| Compound | Space group | Case | Method | Remark | Result |
|---|---|---|---|---|---|
| TiZr3Ni4 | Pmmm | - | DFT-r2SCAN | - | density of states within about 0.2 eV of the Fermi level 1.006 states/eV per atom |
| orthorhombic perovskite MoSrO3 | #74 | uniaxial strain ∥ [001]: +1.5%, transverse dimensions constant | DFT-PBEsol | doubtful | density of states within about 0.2 eV of the Fermi level 0.395 states/eV per atom |
| Zr4SnC2Sb | P-6m2 | - | DFT-r2SCAN | - | density of states within about 0.2 eV of the Fermi level 0.470 states/eV per atom |
| trigonal silver titanium nitride (Ag2TiN2) | #164 | - | GAM | - | density of states within about 0.2 eV of the Fermi level 0.254 states/eV per atom; shear modulus (Hill average) 33.20 GPa; Young's modulus (Hill average) 90.24 GPa; elastic constant C11 232.6 GPa; elastic constant C12 73.22 GPa; elastic constant C13 52.92 GPa |